Q: What does r2SCAN give for dissolved Rh in NiSi2 [Fm-3m] (rich limits set by the pure elements or spontaneous vacancies, ignoring other compounds) (remark: not checked against measurements)?
A: The equilibrium interstitial diffusion activation energy Q in the Ni-rich limit, measured from its lowest-energy site is 4.55 eV and the equilibrium interstitial diffusion activation energy Q in the Si-rich limit, measured from its lowest-energy site is 4.82 eV.

Task: estimate the HSE06 result for H_i in bromellite (BeO) (total magnetic moment 0 μB for q = +1 and 1 μB for q = 0, metastable configuration at q = +1) (remark: one charge is never the lowest (negative U); such values missed their lab check).
Answer: structural relaxation energy of the q = +1 state from the atomic positions of the q = 0 state 3.97 eV

Task: estimate the transition-state theory on r2SCAN+rVV10 result for the etch step *TaOCl + *Cl → TaOCl2(g) (the Ta is an adatom, and takes Cl from the terrace) on Ta(110) with 4.9 Cl/nm² on the terrace (cell area 1.23 nm²) (remark: not checked against measurements; the products lie above the transition state).
Answer: log10 of the first-order rate constant k (s⁻¹) for crossing the barrier at 25 °C 4.2, log10 of the first-order rate constant k (s⁻¹) for crossing the barrier at 250 °C 7.7 and log10 of the first-order rate constant k (s⁻¹) for crossing the barrier at 600 °C 9.6

Task: estimate the HSE06 result for Mg on Hf's site next to Y on Hf's site in HfZrO4 [Pc] (polar orthorhombic phase, Hf and Zr in alternate (001) planes, charge 0, spin 1/2, about C1 symmetry, nucleus: Hf with 8 O at 2.04 to 2.63 Å, 2.63 Å from the atom with the most spin) (remark: a lower, rearranged state exists).
Answer: atomic spin population (Voronoi partitioning) -0.009 electrons, integrated p spin density inside the atomic PAW sphere -0.001 electrons and atomic d spin population ρd (PAW sphere) -0.008 electrons

Task: estimate the HSE06 result for Ge on Si's site next to S on O's site in α-quartz SiO2 [P3221] (charge -1, spin 1/2, about C1 symmetry, nucleus: Si with 4 O at 1.58 to 1.63 Å, 3.22 Å from the atom with the most spin) (remark: a lower, rearranged state exists).
Answer: atomic spin population (Voronoi partitioning) 0.003 electrons, integrated s spin density inside the atomic PAW sphere 0.002 electrons and integrated p spin density inside the atomic PAW sphere 0.002 electrons

Q: What does r2SCAN+rVV10//rev-vdW-DF2 give for solid Dy(hfac)3(C4H6N2)2 (C4H6N2 has SMILES Cn1ccnc1) (C2/c molecular crystal, primitive cell of 2 formula units, disorder represented by an ordered model) (remark: the same calculation in rev-vdW-DF2 missed its lab check on differences between like compounds; the volume may be wrong, to judge by measurements)?
A: The sublimation energy at 0 K without ZPE is 194.4 kJ/mol and the subl. enthalpy (298 K) is 187.5 kJ/mol.

Task: estimate the r2SCAN result for the Cu-O pair (Cu on Ni's site and O off-centre on a vacant Ni site) in AlNi [Pm-3m] (CsCl-type, supercell with 108 lattice sites, 4.94 Å apart after relaxation, sites 4.05 Å apart in the perfect lattice, no host neighbours in common, O next to 4 Al and 1 Ni atoms) (remark: not checked against measurements; may include binding to the vacancy beside O).
Answer: binding energy (positive for attraction) 0.008 eV

Task: estimate the binary-encounter-Bethe (BEB) theory on G0W0 levels//ωB97X-D3(BJ) result for gaseous PH2(hmds) (name: (bis(trimethylsilyl)amino)phosphine) (remark: not checked against measurements).
Answer: electron ionization (EI) cross-section peak energy 68 eV

Q: What does HSE06 give for Li_Sc in Al7ScN8 [Cm] (ordered alloy)?
A: The emission FWHM at 300 K for electron capture in charge state -1 is 0.60 eV.

Task: estimate the r2SCAN result for an O atom (bonded to 1 Ga and 3 Zn; 3.20 Å from the defect) at an O vacancy (charge +2; the missing O was bonded to 1 Ga and 3 Zn; nearest metals Zn at 2.1 Å, Zn at 2.3 Å, Zn at 2.5 Å, Ga at 3.1 Å and Zn at 3.3 Å) in amorphous ternary oxide containing gallium and zinc in a mole ratio of 1 to 2 (remark: such values missed their lab check; a learned potential made the glass; includes a lasting rearrangement of the glass).
Answer: oxygen-17 quadrupolar coupling C_Q 2.61 MHz and electric field gradient asymmetry parameter 0.82

Task: estimate the r2SCAN result for an In atom (with a share of the trapped electrons; neighbours O at 2.14, 2.15, 2.18 and 2.32 Å; nearest metal Ga at 2.59 Å; 2.27 Å from the defect) at an O vacancy holding one H (charge -1; as H on metal; the missing O was bonded to 2 In, 1 Ga and 1 Zn; nearest metals Zn at 2.0 Å, Ga at 2.1 Å, In at 2.3 Å, In at 2.5 Å and In at 3.2 Å) in a-InGaZnO (In:Ga:Zn = 3:1:1) (remark: such values missed their lab check, which had only other elements; a learned potential made the glass; it may ionize in a larger cell; metals trap two of the electrons, and in HSE06 such forms are almost never as stable as charge +1).
Answer: ¹¹⁵In quadrupolar coupling constant C_Q 353 MHz and electric field gradient asymmetry parameter 0.75

Task: estimate the harmonic transition-state theory on RPBE//rev-vdW-DF2 result for H2* dissociation to 2 H* on Al3Ta(110) (Al-terminated, 10.0 C/nm² precoverage) (A = 1.4 nm²) (remark: the surface itself rearranges; the layer rearranges into a lower form than its reference; counts from the reactant's rearranged layer; may include a further rebuilding of the surface; the products may have a lower form, or attract; a lower path may have been missed).
Answer: 300 °C reverse rate constant per site at unit coverages, log10(k/s⁻¹) 4.6

Q: What does r2SCAN+rVV10 give for a bilayer of GaSe-type GaInS2 (S-Ga-In-S from the bottom) on HfSe2 sliding from AbC AccA to AbC BaaB stacking (stacking order: bottom → top, anions: uppercase, in-plane lattices: strained to match) (remark: not checked against measurements)?
A: The in-plane lattice constant is 3.728 Å, the equi-biaxial in-plane strain ε∥ in HfSe2 is -0.54 %, the biaxial strain of the GaSe-type GaInS2 (S-Ga-In-S from the bottom) layer is 0.51 %, the magnitude of the electrostatic potential step across a lone GaSe-type GaInS2 layer on this lattice is 0.381 V, the change in electrostatic potential difference across the slab (vacuum above minus vacuum below) is -53.7 mV and the switchable 2D polarization (half the absolute change in out-of-plane dipole moment per unit area) is 0.238 pC/m.

Task: estimate the binary-encounter-Bethe (BEB) theory on G0W0 levels//ωB97X-D3(BJ) result for gaseous HfCpF3 (name: (cyclopentadienyl)trifluorohafnium) (remark: not checked against measurements).
Answer: maximum total electron-impact ionization cross section 17.9 Å² and electron ionization (EI) cross-section peak energy 89 eV

Task: estimate the ωB97M-V//ωB97X-D3(BJ) result for the pre-reaction complex of the gas-phase ligand exchange Co(CH2CHCH2)(CO)3 + Al(CH3)3 → Co(CH3)(CO)3 + Al(CH2CHCH2)(CH3)2 (spin multiplicity 1) (remark: not checked against measurements).
Answer: ΔH_298 with respect to the isolated reactants -32.6 kJ/mol

Q: What does HSE06 give for Ta_Hf in polar orthorhombic HfO2 [Pca2_1] (charge -1, spin 1, about C1 symmetry, nucleus: O with 3 Hf at 2.03 to 2.14 Å, 3.54 Å from the atom with the most spin) (remark: the electron may be partly the host's own)?
A: The oxygen-17 hyperfine interaction tensor eigenvalue closest to zero is -3.99 MHz, the ¹⁷O A-tensor eigenvalue of intermediate magnitude is -4.11 MHz, the principal component of A(¹⁷O) with the largest absolute value is -6.93 MHz and the core spin-polarisation contribution to A_iso(¹⁷O) is 0.59 MHz.

Task: estimate the r2SCAN result for Pd2Si [P-62m] (Fe2P-type structure, in shear on (11-20) along [0001], other stresses relaxed).
Answer: volumetric strain at a shear strain of 1.4% 0.0 %, volumetric strain at a shear strain of 3.5% 0.1 %, volumetric strain at a shear strain of 7% 0.4 %, volumetric strain at a shear strain of 8.8% 0.7 %, volumetric strain at a shear strain of 10.5% 1.0 % and volumetric strain at a shear strain of 12.2% 1.3 %

Q: What does optB88-vdW//rev-vdW-DF2 give for SiCl2F(ads) → SiClF(ads) + Cl(ads) on CoSi2(110) with mixed Co/Si termination (remark: the same calculation in rev-vdW-DF2 missed its lab check)?
A: The activation barrier relative to the adsorbed reactant is 0.17 eV.

Task: estimate the B3LYP-D4/C-PCM result for the second transition state in the aqueous cleavage of the Si-As bond of SiH2(OH)-AsH2 (a cluster model of arsenic-doped silicon) by NH2O⁻ (3 further explicit waters, etchant at 1 mol/L, associative path; at this point: Si-As breaks).
Answer: Si–As distance to the leaving group 3.120 Å and imaginary frequency magnitude 73 cm-1

Q: What does r2SCAN+rVV10 give for a surface O atom (bonded to 3 Zn, and to B of the adsorbate; 1.5 Å below the adsorbate-free surface's top heavy atom) beside the adsorbed product of the step O-H* + BCl3 → O-BCl2* + HCl on hydroxylated wurtzite ZnO(10-10), with 3.0 terminal OH, 3.0 bridging OH and 3.0 H2O per nm² (coverage 0.75 per nm²) (remark: the product may have lower forms)?
A: The O-Zn bond length (min) is 2.05 Å, the distance from O to its farthest bonded Zn neighbor is 2.08 Å and the bond length between surface O and adsorbate B is 1.44 Å.

Q: What does r2SCAN+rVV10 on rescaled rev-vdW-DF2 geometries give for Ti in place of one Si atom 0.4 Å below the Si-terminated ZrSi2(021) surface (axes c < a < b, Ti relaxes off the site) (remark: the same calculation in rev-vdW-DF2 missed its lab check on pure metals)?
A: The E_f(Ti_Si) with respect to solid Ti and Si is 1.40 eV and the energy of segregation from the corresponding site 5.3 Å deep to this site (negative if favorable) is -0.55 eV.

Q: What does HSE06 (relaxed in HSE06) + transition-state theory with r2SCAN prefactors give for H interstitial in low-density amorphous InGaZnO4 (5.53 g/cm³) (sample-averaged value) (remark: a learned potential made the glass; the activation energy is too high, to judge by measurements)?
A: The log10 D_eff [cm²/s] (T = 100 °C, EF = CBM, trapping at q = -1) is -18.7.

Q: What does r2SCAN give for Be_Zr in baddeleyite (ZrO2) (net charge 0 e) (remark: metastable, as the same atoms form a lower defect)?
A: The net Bader charge of one oxygen atom located 1.7 Å from the centre of the defect is -1.44 e, the O Bader charge averaged over 2 atoms located 1.8 Å from the center of the defect is -1.47 e, the net Bader charge of one oxygen atom located 2.3 Å from the centre of the defect is -0.68 e, the net Bader charge of one oxygen atom located 2.4 Å from the centre of the defect is -0.74 e, the net Bader charge of one oxygen atom located 2.7 Å from the centre of the defect is -1.30 e and the net Bader charge of one oxygen atom located 2.8 Å from the centre of the defect is -1.30 e.

Task: estimate the PBEsol result for the (O_Se–Vac_Se) defect complex in 2H-WSe2 (2H polytype, at the measured lattice, charge -1, Cs but nearly C3v symmetry, local vibrational mode: the 2nd highest of 3).
Answer: harm. freq. 485 cm-1